Computed values

clean monoclinic HfO₂(001) surface, surface Hf atom (bonded to 6 O; 0.8 Å below the adsorbate-free surface's top heavy atom) beside intact adsorbed SiMe2(NMe2)2, adsorbed at a surface density of 0.95 × 10¹⁴ per cm² by PBEsol ΔSCF on r²SCAN+rVV10 geometries (remark: its lab check passed, but had no case like this; the surface is metastable, as it has a lower form; a bond of the surface opens; less sure for a transition metal in a compound) → ΔBE(Hf 4f7/2) vs. the substrate peak -0.27 eV